Q: What does r2SCAN+rVV10 give for BaLa7Bi8 [R-3m, #166]?
A: The total magnetic moment per atom is 0.0 μB/atom.

Task: estimate the PET-OMAD, anharmonic (SCPH) (on a structure that the potential relaxed and DFT didn't) result for MgSn4Te5 [I4/m, #87] (temperature: 300).
Answer: lowest static mode wavenumber in the superlattice at 300 K from SCPH using a machine-learned force field 21 cm-1, lowest cell-doubling ω_static (SCPH, 300 K, MLIP) 27 cm-1, anharmonicity measure σ^A at 300 K (SCPH, MLIP) 0.33, SCPH phonon free energy at 300 K using a machine learning interatomic potential -71.9 meV atom⁻¹ and lowest temperature of dynamical stability from SCPH with an MLIP 0.0 K

Q: What does DFT-r2SCAN give for In2Ge2O7 [Fd-3m, #227]?
A: The E_f is -1.8 eV per atom.

Q: What does DFT-r2SCAN give for scheelite-type CsTcO4?
A: The electronic contribution to the dielectric constant is 2.61, the lowest optical phonon frequency is 18 cm-1, the maximum phonon frequency ω_max at Γ (with NAC) is 966 cm-1 and the width of the negative-permittivity region between 770 and 1250 cm⁻¹ is 39 cm-1.

Q: What does r2SCAN, for the best-conducting or the mean polarisation give for Mg2Pt2Al [I4/mmm, #139] (wavelength: 633, thickness: 10)?
A: The energy ħω_pl of the lowest plasma resonance (highest-conductivity or mean polarisation) is 17.57 eV.

Task: estimate the rev-vdW-DF2 result for TlIF [C2/m, #12].
Answer: volume per atom 32 Å3/atom

Q: What does DFT-r2SCAN give for Li5(O2)F3 [R3m, #160]?
A: The D_calc is 2.52 g cm⁻³, the formation energy with respect to competing phases is 42 meV atom⁻¹ and the E_coh is 4.08 eV per atom.

Q: What does r2SCAN+rVV10 give for rock salt RbF [Fm-3m, #225]?
A: The total magnetic moment per atom is 0.0 μB/atom.